| Crystal | System | Theory | Remark | Result |
|---|---|---|---|---|
| bare Cu(100) | ordered monolayer of the thiol C10H5F17S (R-SH → RS* + ½ H2, R = 1H,1H,2H,2H-perfluorodecyl), 3.16 molecules per nm², 1 per cell | optB88-vdW on rev-vdW-DF2 geometries | not checked against measurements; without the metal adatoms that real thiolates bind | average reaction energy per adsorbate (uncoated surface and gas as reference, negative = favourable) -2.54 eV |
| bare monoclinic HfO2(-111) | ordered monolayer of the carboxylic acid C9H18O2 (R-COOH → RCOO* + H*, R = octyl, H* on a surface anion), 4.58 molecules per nm², 2 per cell | BEEF-vdW on rev-vdW-DF2 geometries | not checked against measurements | average reaction energy per adsorbate (uncoated surface and gas as reference, negative = favourable) -2.01 eV |
| bare α-Al2O3(0001) | ordered monolayer of the carboxylic acid C9H18O2 (R-COOH → RCOO* + H*, R = octyl, H* on a surface anion), 3.41 molecules per nm², 2 per cell | r2SCAN+rVV10 on rev-vdW-DF2 geometries | not checked against measurements | average reaction energy per adsorbate (uncoated surface and gas as reference, negative = favourable) -2.94 eV |
| pristine anatase TiO₂(101) | ordered monolayer of the thiol C12H26S (R-SH → RS* + H*, R = dodecyl, H* on a surface anion), coverage 2.58 molecules nm⁻², 1 per surface cell | r2SCAN+rVV10 on rev-vdW-DF2 geometries | not checked against measurements; protons moved, so the layer isn't quite the equation's product | average reaction energy per adsorbate (uncoated surface and gas as reference, negative = favourable) -1.83 eV |
| clean monoclinic ZrO₂(1̄11) | ordered monolayer of the thiol C4H10S (R-SH → RS* + H*, R = butyl, H* on a surface anion), coverage 4.51 molecules nm⁻², 2 per surface cell | BEEF-vdW on rev-vdW-DF2 geometries | not checked against measurements; protons moved, so the layer isn't quite the equation's product | average reaction energy per adsorbate (uncoated surface and gas as reference, negative = favourable) -0.83 eV |
| clean monoclinic WO₃(001) | ordered monolayer of the thiol C10H5F17S (R-SH → RS* + H*, R = 1H,1H,2H,2H-perfluorodecyl, H* on a surface anion), coverage 3.69 molecules nm⁻², 2 per surface cell | optB88-vdW on rev-vdW-DF2 geometries | not checked against measurements; protons moved, so the layer isn't quite the equation's product | average reaction energy per adsorbate (uncoated surface and gas as reference, negative = favourable) -2.21 eV |
| bare wurtzite ZnO(10-10) | ordered monolayer of the thiol C4H10S (R-SH → RS* + H*, R = butyl, H* on a surface anion), coverage 3.98 molecules nm⁻², 2 per surface cell | r2SCAN+rVV10 on rev-vdW-DF2 geometries | not checked against measurements | average reaction energy per adsorbate (uncoated surface and gas as reference, negative = favourable) -2.26 eV |
| bare (111)-oriented Cu₂O surface | ordered monolayer of the carboxylic acid C9H18O2 (R-COOH → RCOO* + H*, R = octyl, H* on a surface anion), coverage 3.23 molecules nm⁻², 1 per surface cell | optB88-vdW on rev-vdW-DF2 geometries | not checked against measurements; a non-stoichiometric surface may be more stable; protons moved, so the layer isn't quite the equation's product; includes a rearrangement of the surface | average reaction energy per adsorbate (uncoated surface and gas as reference, negative = favourable) -2.42 eV |
| Si(111) with every atop Si site capped by one H atom | ordered monolayer of the alkyne C12H5F17 (Si-H* + R-C≡CH → Si-CH=CHR*, R = 1H,1H,2H,2H-perfluorodecyl), coverage 2.23 molecules nm⁻², 2 per surface cell | BEEF-vdW on rev-vdW-DF2 geometries | not checked against measurements | average reaction energy per adsorbate (uncoated surface and gas as reference, negative = favourable) -2.62 eV |
| Ru(0001) (clean surface) | ordered monolayer of the thiol C12H23F3S (R-SH → RS* + ½ H2, R = 12,12,12-trifluorododecyl), coverage 3.17 molecules nm⁻², 1 per surface cell | r2SCAN+rVV10 on rev-vdW-DF2 geometries | not checked against measurements | average reaction energy per adsorbate (uncoated surface and gas as reference, negative = favourable) -3.41 eV; work function of the surface without the monolayer 5.17 eV |
| bare (100)-oriented TiN surface | ordered monolayer of the phosphonic acid C12H27O3P (R-PO(OH)2 → RPO3H* + ½ H2, R = dodecyl), coverage 4.48 molecules nm⁻², 2 per surface cell | optB88-vdW on rev-vdW-DF2 geometries | not checked against measurements | average reaction energy per adsorbate (uncoated surface and gas as reference, negative = favourable) -4.63 eV |
| Pt(111) (clean surface) | ordered monolayer of the thiol C4H10S (R-SH → RS* + ½ H2, R = butyl), coverage 3.75 molecules nm⁻², 1 per surface cell | optB88-vdW on rev-vdW-DF2 geometries | not checked against measurements | average reaction energy per adsorbate (uncoated surface and gas as reference, negative = favourable) -1.88 eV |
| Au(111) (clean surface) | ordered monolayer of the thiol C8H18S (R-SH → RS* + ½ H2, R = octyl), coverage 3.92 molecules nm⁻², 2 per surface cell | r2SCAN+rVV10 on rev-vdW-DF2 geometries | not checked against measurements; without the metal adatoms that real thiolates bind; without the herringbone reconstruction | average reaction energy per adsorbate (uncoated surface and gas as reference, negative = favourable) -1.23 eV |
| W(110) (clean surface) | ordered monolayer of the carboxylic acid C19H38O2 (R-COOH → RCOO* + ½ H2, R = octadecyl), coverage 4.72 molecules nm⁻², 1 per surface cell | BEEF-vdW on rev-vdW-DF2 geometries | not checked against measurements | average reaction energy per adsorbate (uncoated surface and gas as reference, negative = favourable) -3.18 eV; work function of the surface without the monolayer 5.07 eV |
| Mo(110) (clean surface) | ordered monolayer of the amine C12H27N (R-NH2 → RNH2*, R = dodecyl), coverage 4.77 molecules nm⁻², 1 per surface cell | rev-vdW-DF2 | not checked against measurements | average reaction energy per adsorbate (uncoated surface and gas as reference, negative = favourable) -1.94 eV; reaction energy per unit area relative to the uncoated surface and gas-phase molecules (negative = favorable) -9.3 eV/nm²; work function of the surface without the monolayer 4.83 eV |
| Ta(110) (clean surface) | ordered monolayer of the phosphonic acid C4H11O3P (R-PO(OH)2 → RPO3H* + ½ H2, R = butyl), coverage 5.21 molecules nm⁻², 2 per surface cell | r2SCAN+rVV10 on rev-vdW-DF2 geometries | not checked against measurements; a proton has passed between the heads, so the equation gives their average form | average reaction energy per adsorbate (uncoated surface and gas as reference, negative = favourable) -3.34 eV |